Simulation summary

When hexagonal MnCo(112̄0) (space group P6̄m2) (t_film = 7.3 Å) is calculated with DFT (PBEsol) (remark: doubtful), the mean distance to the nearest neighbour is 2.379 Å, the distance between the film's outermost nuclei is 6.452 Å and the shortest distance between two atoms is 2.357 Å. When the (110) surface of HfSnO4 (space group I41/amd) (9.6 Å film) is calculated with DFT (PBE), the mean distance to the nearest neighbour is 2.000 Å, the distance between the film's outermost nuclei is 9.319 Å and the shortest distance between two atoms is 1.947 Å. When the (110) surface of GeAlAsSe (space group P4/mmm) (13.7 Å film) is calculated with DFT (PBE), the mean distance to the nearest neighbour is 2.638 Å, the distance between the film's outermost nuclei is 11.13 Å and the shortest distance between two atoms is 2.531 Å. When the (10-10) surface of Ti2AlC MAX phase (space group P63/mmc) (10.6 Å film) is calculated with DFT (PBE), the mean distance to the nearest neighbour is 2.257 Å, the distance between the film's outermost nuclei is 9.266 Å and the shortest distance between two atoms is 2.039 Å. When a free-standing 2D crystal of BiSb₃Se₃STe₂ is calculated with DFT (PBE), the mean distance to the nearest neighbour is 2.826 Å, the height between the outermost atoms is 7.294 Å, the lattice constant a is 4.141 Å, the lattice constant b is 7.211 Å, the mean distance from Se to its 3 nearest neighbours is 2.840 Å and the mean distance from S to its 3 nearest neighbours is 2.740 Å. When zinc blende GaP(110) (t_film = 5.8 Å) is calculated with DFT (PBEsol), the mean distance to the nearest neighbour is 2.335 Å, the distance between the film's outermost nuclei is 4.269 Å and the shortest distance between two atoms is 2.320 Å. When orthorhombic Bi₂Se₃(100) (space group Pnma) (t_film = 5.8 Å) is calculated with DFT-LDA, the mean distance to the nearest neighbour is 2.726 Å, the distance between the film's outermost nuclei is 5.370 Å and the shortest distance between two atoms is 2.655 Å. When orthorhombic ZrTiSi₂(010) (space group Pmn2₁) (t_film = 20.3 Å) is calculated with DFT (PBE), the mean distance to the nearest neighbour is 2.531 Å, the distance between the film's outermost nuclei is 18.75 Å and the shortest distance between two atoms is 2.417 Å. When hexagonal VSe(112̄0) (space group P6₃/mmc) (t_film = 3.6 Å) is calculated with DFT (PBEsol) (remark: not the ground state), the mean distance to the nearest neighbour is 2.487 Å, the distance between the film's outermost nuclei is 2.520 Å and the shortest distance between two atoms is 2.487 Å. We ran DFT (PBEsol) on the (10-11) surface of ilmenite-type NaNbO3 (space group R-3) (8.9 Å film) and found that its mean distance to the nearest neighbour is 1.955 Å, its distance between the film's outermost nuclei is 8.409 Å and its shortest distance between two atoms is 1.769 Å. When a (001) slab of ZnPt (approximately 7 Å thick, with Al on the outermost Pt sites) is calculated with DFT (PBEsol), the mean distance to the nearest neighbour is 2.463 Å, the height between the outermost atoms is 5.500 Å and the distance from a replaced site to the nearest atom of the rest of the film is 2.391 Å. When cubic K₂PtBr₆(111) (space group Fm3̄m) (t_film = 6.1 Å) is calculated with DFT (r2SCAN), the mean distance to the nearest neighbour is 2.688 Å, the distance between the film's outermost nuclei is 2.890 Å and the shortest distance between two atoms is 2.489 Å. We ran DFT (PBE) on the (110) surface of AgPS3 (space group C2/m) (11.3 Å film) and found that its mean distance to the nearest neighbour is 2.142 Å, its distance between the film's outermost nuclei is 9.390 Å and its shortest distance between two atoms is 1.994 Å. We ran DFT (PBEsol) on orthorhombic MgZn₃O₄(010) (space group Amm2) (t_film = 3.9 Å) and found that its mean distance to the nearest neighbour is 1.905 Å, its distance between the film's outermost nuclei is 2.716 Å and its shortest distance between two atoms is 1.861 Å. When a free-standing 2D crystal of orthorhombic WO₂Br₂ (space group Pmma) (thickness 1 layer) is calculated with rev-vdW-DF2, the mean distance to the nearest neighbour is 2.086 Å, the height between the outermost atoms is 4.937 Å, the lattice constant a is 3.880 Å and the lattice constant b is 7.548 Å. When orthorhombic GaAl₄As₅(100) (space group Imm2) (t_film = 8.0 Å) is calculated with DFT (PBEsol), the mean distance to the nearest neighbour is 2.441 Å, the distance between the film's outermost nuclei is 6.550 Å and the shortest distance between two atoms is 2.429 Å. We ran r²SCAN+D3(BJ) on a free-standing 2D crystal of monoclinic HfPt₃S₃Se₅ (space group Pm) (thickness 1 layer) and found that its mean distance to the nearest neighbour is 2.460 Å, its height between the outermost atoms is 3.055 Å, its lattice constant a is 3.649 Å and its lattice constant b is 12.32 Å. When a sheet of SnCuO2 (space group P4mm) (2 layers) is calculated with PBE+D3(BJ), the mean distance to the nearest neighbour is 2.025 Å, the height between the outermost atoms is 5.893 Å and the mean spacing of the layers is 4.340 Å. We ran DFT (PBEsol) on monoclinic YSc₂In₃N₆(100) (space group C2/m) (t_film = 4.9 Å) and found that its mean distance to the nearest neighbour is 2.215 Å, its distance between the film's outermost nuclei is 3.587 Å and its shortest distance between two atoms is 2.092 Å. When trigonal Sc₂VN₃(101̄0) (space group P3̄m1) (t_film = 7.9 Å) is calculated with DFT-LDA, the mean distance to the nearest neighbour is 2.014 Å, the distance between the film's outermost nuclei is 6.769 Å and the shortest distance between two atoms is 1.833 Å. We ran DFT (PBEsol) on a (100) slab of PdNiGe₂ (approximately 9 Å thick, indexed in the ordered unit cell, with Ir on the outermost Ni sites) and found that its mean distance to the nearest neighbour is 2.416 Å, its height between the outermost atoms is 7.171 Å and its distance from a replaced site to the nearest atom of the rest of the film is 2.379 Å. We ran DFT (PBEsol) on Cu3Au-type TiZn₃(111) (t_film = 6.7 Å) and found that its mean distance to the nearest neighbour is 2.680 Å, its distance between the film's outermost nuclei is 4.467 Å and its shortest distance between two atoms is 2.651 Å. We ran PBE+D3(BJ) on a free-standing 2D crystal of monoclinic Zr₂Se₃S₃ (space group Pm) (thickness 1 layer) and found that its mean distance to the nearest neighbour is 2.421 Å, its height between the outermost atoms is 6.271 Å, its lattice constant a is 3.677 Å and its lattice constant b is 5.265 Å. We ran DFT (PBE) on trigonal Mg₂CdZnO₄(112̄0) (space group P3m1) (t_film = 6.7 Å) and found that its mean distance to the nearest neighbour is 1.959 Å, its distance between the film's outermost nuclei is 5.620 Å and its shortest distance between two atoms is 1.883 Å.